First-principles data

formula; symmetry; system; theory; remark; total energy with respect to the I4/mmm structure [meV/atom]
Ag1 Cu8; R-3; -; LDA; doubtful: it includes the strain energy of another functional's geometry; 14.35
fcc elemental tin; -; -; r2SCAN; doubtful: the k-mesh, or the interpolation on it, may be too coarse; 22.12
stannous selenide; F-43m; -; WC; doubtful: it includes the strain energy of another functional's geometry; 282.7
rock-salt stannous telluride; -; -; PBEsol+SOC; doubtful: it includes the strain energy of another functional's geometry; -82.93
Mo2 V1; P-3m1; -; WC; doubtful: it includes the strain energy of another functional's geometry; 14.16
calcium dioxide; Fm-3m; -; SCAN; doubtful: it includes the strain energy of another functional's geometry; 766.9
Ag1 Ni2 Pb1; P4/mmm; -; WC; doubtful: it includes the strain energy of another functional's geometry; 31.11
Al1 V2; I4/mcm; -; HSE06; doubtful; 263.6
Ir1 Li2 Mg1; P4/mmm; -; HSE06; -; 17.72
gallium monoselenide; P63/mmc; -; PET-OMat-S (machine-learned potential); -; 50.12
Au1 Pd4; R-3m; -; RPA@r²SCAN; -; 21.08
dimercury difluoride; P63mc; -; LDA; doubtful: it includes the strain energy of another functional's geometry; 295.2
Ca1 Ni2 Sb2; C2/m; -; WC; doubtful: it includes the strain energy of another functional's geometry; -17.52
Sr2InBi5; I4/mmm; started as Fmmm; PET-MAD-S 1.6 (machine-learned potential); -; 0.00
Cu1 Hf1 Pd2; P4/mmm; -; LDA; doubtful: it includes the strain energy of another functional's geometry; 95.25
Ga1 Pu1; P4/mmm; -; HSE06; "not the ground state; doubtful: it includes the strain energy of another functional's geometry"; 142.0
Ag2 Al1 Zn5; I4/mmm; started as I4mm; RPA@r²SCAN; -; 0.27
Au2 La3; P4/mbm; -; AM05; doubtful: it includes the strain energy of another functional's geometry; -27.96
Ag3 Ti2; Cmcm; -; LDA; doubtful: it includes the strain energy of another functional's geometry; -28.35
NbSn; R-3m; -; r²SCAN+rVV10; doubtful: it includes the strain energy of another functional's geometry; 152.9
Al3 Rh2; P-3m1; -; RPA@r²SCAN; -; 55.23
Au1 Ir3; R-3m; -; LDA; doubtful: it includes the strain energy of another functional's geometry; -170.2